Computed values

When Ca3SnF2 (Cmcm, No. 63) (+1.6% equibiaxial strain in (001), other strain components zero) is calculated with DFT (PBEsol), the theoretical energy band gap is 1.02 eV.

When Rb2Te5 (C2/m) is calculated with DFT (PBEsol), the theoretical energy band gap is 0.00 eV.

We ran MN15 on GeSi3 (P-4m2) and found that its theoretical energy band gap is 2.03 eV.

We ran HSE06 hybrid DFT on Y3Au2Si (P4/mmm, No. 123) (at the lattice parameters of Y3Au2Ga) and found that its theoretical energy band gap is 0.00 eV.

We ran HSE06 hybrid DFT on Cs2H2SSe (Pm, No. 6) and found that its theoretical energy band gap is 3.89 eV.

We ran r2SCAN meta-GGA on Pt5ZnAl2 (Cmmm, No. 65) and found that its theoretical energy band gap is 0.00 eV.

We ran HSE06 hybrid DFT on GeF3 (Fm-3m, No. 225) and found that its theoretical energy band gap is 5.15 eV.

We ran HISS on Ru3Zn (P-6m2, No. 187) ((10-10)-plane biaxial strain: -1%) and found that its theoretical energy band gap is 0.00 eV.

When α-CO (P213) is calculated with RS-DDH, the theoretical energy band gap is 12.09 eV.

When Mg2LaZn2 (I4/mmm) (-2% biaxial strain in the (110) plane) is calculated with HSE06 hybrid DFT, the theoretical energy band gap is 0.00 eV.

When barium fluorogermanate (Fm-3m, No. 225) (at the lattice parameters of BaSnF6) is calculated with HSE06 hybrid DFT, the theoretical energy band gap is 8.16 eV.

We ran mTASK on CsLiHgS2 (I-4m2, No. 119) and found that its theoretical energy band gap is 2.56 eV.